Simulation summary

La5GaSe8 (I-4), at 300 K by r2SCAN+rVV10 -> 100 × F$_{cubic}$/F$_{harmonic}$ at classical thermal displacements 16, four-phonon share of heat-carrying phonon scattering in per cent 23, percentage of κ$_{lat}$ carried by phonon coherences 33